DFT results

With r²SCAN+rVV10, we obtain for Al2La3O7 [I4/mmm, #139] an average DOS within approximately ±0.4 eV of the Fermi level of 0.175 states/eV per atom.
With r²SCAN+SOC, we obtain for a neutral vacant ruthenium site (Va_Ru) (site 4 of 4) in Al2RhRu2Ta [P4mm, #99] (periodic cell with 48 atoms) an average DOS within approximately ±0.4 eV of the Fermi level of 0.494 states/eV per atom.
With DFT (PBEsol), we obtain for a neutral vacant hafnium site (Va_Hf) (next to 3 Co, 1 Ni and 6 Si) in Co2Hf3NiSi3 [P3m1, #156] (periodic cell with 36 atoms) an average DOS within approximately ±0.4 eV of the Fermi level of 0.620 states/eV per atom, a spin polarization P close to the Fermi level of -0.20 %, a total magnetization of the cell of 1.387 μ_B and a maximum site-projected spin moment of 0.394 μ_B.
With HSE03, we obtain for NbTa3W8 [P3m1, #156] an average DOS within approximately ±0.4 eV of the Fermi level of 0.451 states/eV per atom.
With DFT (PBEsol), we obtain for a tin atom occupying an arsenic lattice site (Sn_As) (site 1 of 3) in As4AuBa2Cu3 [C222, #21] (site fraction 1/12) an average DOS within approximately ±0.4 eV of the Fermi level of 0.346 states/eV per atom.
With GAM, we obtain for neutral antimony on the arsenic site (Sb_As) (site 3 of 3) in As3Ga2In4Sb3 [Pm, #6] (periodic cell with 24 atoms) an average DOS within approximately ±0.4 eV of the Fermi level of 0.064 states/eV per atom.
With DFT (PBEsol), we obtain for a chromium atom occupying an iron lattice site (Cr_Fe) (next to 8 Fe) in D03 Fe3Ga [Fm-3m, #225] (site fraction 1/24) (remark: doubtful) an average DOS within approximately ±0.4 eV of the Fermi level of 1.044 states/eV per atom, a spin polarization P close to the Fermi level of -21.35 %, a total magnetization of the cell of 41.11 μ_B and a maximum site-projected spin moment of 2.452 μ_B.
With BEEF-vdW, we obtain for As2SSc6Se3 [C2, #5] an average DOS within approximately ±0.4 eV of the Fermi level of 0.506 states/eV per atom and an energy of mixing ΔE_mix (reference states: Sc3AsSe2 and Sc3AsS2, both in space group Immm) of 1.123 meV/atom.
Calculations on a zirconium atom occupying an aluminum lattice site (Zr_Al) (6-fold site) in Al3Pt2 [P-3m1, #164] (site fraction 1/18) with r²SCAN+SOC yield an average DOS within approximately ±0.4 eV of the Fermi level of 0.213 states/eV per atom.
With TM, we obtain for a neutral vacant rhodium site (Va_Rh) in N3RhSr3 [P6_3/m, #176] (periodic cell with 28 atoms) an average DOS within approximately ±0.4 eV of the Fermi level of 0.760 states/eV per atom.
Calculations on YbGd2In3 [P-3m1] with DFT (LDA) yield an average DOS within approximately ±0.4 eV of the Fermi level of 2.937 states/eV per atom, a spin polarization P close to the Fermi level of -34.69 % and a maximum site-projected spin moment of 6.961 μ_B.
With DFT (PBEsol), we obtain for an aluminum atom occupying a zinc lattice site (Al_Zn) in Ge2Hf2PdZn [Pmc2_1, #26] (site fraction 1/4) an average DOS within approximately ±0.4 eV of the Fermi level of 0.515 states/eV per atom.
With DFT (PBEsol), we obtain for Co4Pd3 [P3m1, #156] an average DOS within approximately ±0.4 eV of the Fermi level of 1.033 states/eV per atom, a spin polarization P close to the Fermi level of -64.22 %, a shear modulus (VRH average) of 88.27 GPa, a Young's modulus (Voigt–Reuss–Hill average) of 233.2 GPa, an elastic constant C11 of 352.1 GPa and an elastic constant C12 of 162.6 GPa.
With DFT (r2SCAN), we obtain for MgHf3Pd4 [P4/mmm] an average DOS within approximately ±0.4 eV of the Fermi level of 0.743 states/eV per atom.
With LAK, we obtain for Cu2NiPtSc2Sn2 [P-4m2, #115] an average DOS within approximately ±0.4 eV of the Fermi level of 0.339 states/eV per atom.
Calculations on a neutral nitrogen interstitial (N_i) in BLaPtRh2 [P4/mmm, #123] (periodic cell with 30 atoms) with DFT (PBEsol) yield an average DOS within approximately ±0.4 eV of the Fermi level of 0.284 states/eV per atom.
Calculations on a neutral vacant hafnium site (Va_Hf) (site 1 of 4) in C3Hf7 [R-3m, #166] (periodic cell with 30 atoms) with HISS yield an average DOS within approximately ±0.4 eV of the Fermi level of 0.435 states/eV per atom.
Calculations on HfMgZn2 [P4/mmm, #123] with DFT (PBEsol) yield an average DOS within approximately ±0.4 eV of the Fermi level of 0.377 states/eV per atom.
With DFT (PBEsol), we obtain for a chlorine atom occupying a sulfur lattice site (Cl_S) (8-fold site) in CsCu4S3 [P4/mmm, #123] (8.33% Cl substitution) (remark: doubtful: the average over energy may be far from the value at the Fermi level itself, and can even change the other way) an average DOS within approximately ±0.4 eV of the Fermi level of 0.454 states/eV per atom.
Calculations on CoO2Pt delafossite with HSE03 yield an average DOS within approximately ±0.4 eV of the Fermi level of 0.097 states/eV per atom.
Calculations on a tin atom occupying a bismuth lattice site (Sn_Bi) in BiS2Sc4 [P2_1/m, #11] (site fraction 1/4) with r²SCAN+SOC yield an average DOS within approximately ±0.4 eV of the Fermi level of 0.572 states/eV per atom.
Calculations on Fe6CoSi [P4/mmm] with DFT (r2SCAN) yield an average DOS within approximately ±0.4 eV of the Fermi level of 0.546 states/eV per atom, a spin polarization P close to the Fermi level of -37.69 % and a maximum site-projected spin moment of 2.670 μ_B.
With SOGGA, we obtain for Al2Ga2IrPt3Zr4 [Imm2, #44] an average DOS within approximately ±0.4 eV of the Fermi level of 0.694 states/eV per atom.
With HISS, we obtain for a gold atom occupying a manganese lattice site (Au_Mn) in Ni2In-type CoGeMn (site fraction 1/12) an average DOS within approximately ±0.4 eV of the Fermi level of 0.271 states/eV per atom, a spin polarization P close to the Fermi level of -6.21 %, a total magnetization of the cell of 55.74 μ_B and a maximum site-projected spin moment of 4.104 μ_B.